Calculations on the (100) surface of ZrTiN (Pmmn) (9.5 Å film) with PET-OMAD-S (machine-learned potential) yield a surface energy γ of 2.47 J/m2.

Calculations on Zr4PtAg (P4/mmm) with r²SCAN yield an E_f of -0.44 eV/atom.

Calculations on Mg2Hg3Te3SSe (C2221) with HSE yield an E_f of -0.62 eV/atom.

With HSE, we obtain for an antimony-on-bismuth substitution in La8Bi3Te4Se (R-3m) (1 in 6) a DOS within ~0.4 eV of E_F of 0.424 states/eV per atom.

With r2SCAN+D3(BJ), we obtain for the (11-20) surface of AcCuTeO6 (P312) (7.8 Å film) (remark: doubtful: it includes the strain energy of another functional's geometry) a surface energy γ of 1.40 J/m2.

Calculations on a sheet of Zr2TaSe6 (C2/m) (1 layer) with HSE06+D3(BJ) yield a DOS within ~0.2 eV of E_F of 0.263 states/eV per atom.

With HSE, we obtain for a neutral selenium-on-sulfur antisite defect (site 3 of 4) in CdZn5S4Se2 (Pm) (24-atom cell) a theoretical largest gap near E_F of 2.651 eV and a theoretical HOMO-LUMO gap of 2.651 eV.

Calculations on a neutral aluminum interstitial in Mg9In2Al (P4/mmm) (48-atom cell, from the pure elements) with HSE (remark: doubtful: it includes the strain energy of another functional's geometry) yield an E_f of 1.50 eV.

Calculations on CsRbHCl(11-20) surface (R3m) (4.5 Å film) with HSE yield a theoretical band gap E_g of 3.70 eV.

Calculations on Cl substituting for O in Sr2CoNbO6 (Fm-3m) (1 in 24) with GGA-PBEsol (remark: doubtful: the moment doesn't fit the electron count, so bands are partly filled on this k-mesh) yield a total spin magnetic moment of the cell of 3.442 Bohr magnetons and a largest local magnetic moment (spin contribution) of 2.623 Bohr magnetons.

With Stillinger-Weber (force field), we obtain for CdHg3S2SeTe (Amm2) a compression modulus of 55 GPa.

With HISS, we obtain for CaAuInGa (C2/m) a DOS within ~0.2 eV of E_F of 0.239 states/eV per atom.

Calculations on Hf6MnVN2 (Amm2) with GGA-PBEsol yield a Hill-averaged Poisson ratio of 0.318, a longitudinal sound velocity v_l (polycrystalline) of 4.551 km s⁻¹, a shear sound speed (polycrystalline) of 2.353 km s⁻¹ and an elastic Debye temperature θ_D of 313.6 K.

With HSE, we obtain for a lutetium-on-ytterbium substitution in YbOs2 (P63/mmc) (1 in 12) a DOS within ~0.4 eV of E_F of 0.887 states/eV per atom.

Calculations on L21 CrCo2Ge(110) surface (8.0 Å film) with GGA-PBEsol yield a surface energy γ of 2.18 J/m2.

Calculations on TaRuAu(110) surface (I4mm) (11.7 Å film) with MACE-MPA-0 (machine-learned potential) yield a surface energy γ of 1.70 J/m2.